Simulation summary

Formula  Theory  Remark  Distance to the nearest Ir atom at the step's foot [Å]  AIM atomic charge at the step's foot [e]  Size of the Hirshfeld local spin moment at the step foot [μ_B]
single Ir adatom at an A-type step on Ir(111) with Mn in every other edge site  GGA-PBEsol  the adatom is metastable, as it's lower once it enters or rearranges the surface; the added element's arrangement is assumed  2.52  -0.20  0.11